Calculated properties

[r2SCAN] Ba₄CdRu₃O₁₂ in No. 12: net magnetization = 0.10 Bohr magnetons per atom
[r2SCAN] Rb₃Li₂AgF₉ in No. 164: Li–F nearest-neighbor distance = 1.84 Å, Ag–F nearest-neighbor distance = 1.99 Å, Rb–F nearest-neighbor distance = 2.89 Å
[r2SCAN+U+rVV10] PuTiCl₆ in No. 12: occupation n_6d per Pu atom = 1.8, occupation n_5f per Pu atom = 5.3, DOS-weighted average of E − E_VBM over occupied Pu 5f states = -0.69 eV, occupation n_3d per Ti atom = 2.4, DOS-weighted average of E − E_VBM over occupied Ti 3d states = -3.18 eV, occupation n_3p per Cl atom = 5.4
[r2SCAN] Hf₃Pd₂Al₇ in No. 166: electric field gradient (EFG) V_zz at palladium nuclei = 1.92 ×10²¹ V/m², EFG asymmetry (Pd) = 0.00, unsigned quadrupole coupling constant (QCC) of Pd = 30.6 MHz, highest nuclear quadrupole resonance frequency of palladium = 9.18 MHz
[r2SCAN] TiRhPdSn in No. 119: imaginary part of the interband dielectric function at 3 eV = 21, imaginary part of the interband dielectric function at 5 eV = 7.2
[r2SCAN] BaGa₁₂Ge₄ in No. 204: bare intraband plasma frequency ħω_p = 3.37 eV, lowest plasmon energy ħω_pl = 13.31 eV, negative of the ratio of the real to the imaginary part of the permittivity at 633 nm = 0.36, percentage of solar radiation absorbed by an opaque slab = 29 %, visible light transmittance of a 10 nm film = 15 %, ⟨ε_2^inter⟩ (800–2500 nm) = 76
[r2SCAN+U] SrCaTiNbO₆ in No. 216: electric field gradient (EFG) V_zz at strontium nuclei = 0.00 ×10²¹ V/m², electric field gradient (EFG) V_zz at calcium nuclei = 0.00 ×10²¹ V/m², electric field gradient (EFG) V_zz at titanium nuclei = 0.00 ×10²¹ V/m², electric field gradient (EFG) V_zz at niobium nuclei = 0.00 ×10²¹ V/m², electric field gradient (EFG) V_zz at oxygen nuclei = 0.73 ×10²¹ V/m², EFG asymmetry (O) = 0.19
[r2SCAN+rVV10] RbMnNpS4 in P21/m: saturation magnetisation μ_0M_s = 0.47 T, spin polarisation P(E_F) = 100 %
[r2SCAN] Cu₂AuIn in No. 59: electric field gradient (EFG) V_zz at copper nuclei = 1.18 ×10²¹ V/m², EFG asymmetry (Cu) = 0.69, unsigned quadrupole coupling constant (QCC) of Cu = 6.29 MHz, highest nuclear quadrupole resonance frequency of copper = 3.39 MHz, electric field gradient (EFG) V_zz at indium nuclei = -1.26 ×10²¹ V/m², EFG asymmetry (In) = 0.27
[r2SCAN] Fe4Rh3Pt in Pmma: V/N = 13.6 Å3/atom
[r2SCAN] TaCoNiGa in No. 216: N(E_F) including spin-orbit coupling = 0.43 per eV per atom
[r2SCAN] AgCrSnS₄ in No. 74: energy separation to the next valence band of the same spin = 0.00 eV
[r2SCAN+U+rVV10 shifted to the HSE06 gap] KSrMnCl₅ in No. 15: refractive index in the long-wavelength limit = 1.61, optical dielectric constant = 2.58, n at 589 nm = 1.63, birefringence in the long-wavelength limit = 0.016, optical birefringence at 589 nm = 0.017, Abbe number = 45
[r2SCAN] LaZnIn in No. 194: V/N = 26.1 Å3/atom
[HSE06] K₅ScO₄ in No. 59: computed band gap = 3.62 eV
[r2SCAN] AsIO₅ in No. 9: hole mass m_h at 3 degrees from [10−1] = 0.63 m_0, hole mass m_h at 5 degrees from [101] = 3.7 m_0, hole effective mass along [010] = 4.0 m_0
[r2SCAN+rVV10] NbMo₂Te₆ in No. 12: E_f = -0.29 eV atom⁻¹
[r2SCAN] LaMnOSe₂ in No. 12: density of states at the Fermi level = 0.26 per eV per atom
[r2SCAN] NbVCo₂Ge₂ in No. 6: average Bader volume per Nb atom = 13.8 Å^3, average Bader volume per V atom = 10.6 Å^3, average Bader volume per Co atom = 13.9 Å^3, average Bader volume per Ge atom = 17.3 Å^3
[r2SCAN] AgSbSiO₅ in No. 52: non-SOC r2SCAN band gap = 2.32 eV
[r2SCAN+U] Rb2CrCl5·H2O in Pnma: unsigned quadrupole coupling constant (QCC) of Cr = 4.80 MHz, highest nuclear quadrupole resonance frequency of chromium = 2.40 MHz, electric field gradient (EFG) V_zz at oxygen nuclei = -15.2 ×10²¹ V/m², EFG asymmetry (O) = 0.57, unsigned quadrupole coupling constant (QCC) of O = 9.40 MHz, highest nuclear quadrupole resonance frequency of oxygen = 2.67 MHz
[r2SCAN] Zr₂Pd₄Au₃ in No. 12: CIE L* = 77, redness (a*) = -3, CIELAB b* (+ yellow, − blue) = 2, C* value in CIELAB color space = 3
[r2SCAN+rVV10] La4AsSe3 in I4/mmm: La–As nearest-neighbor distance = 3.00 Å, La–Se nearest-neighbor distance = 3.05 Å
[r2SCAN+U] K2CoO2 in P21/c: average electron effective mass = 0.77 m_0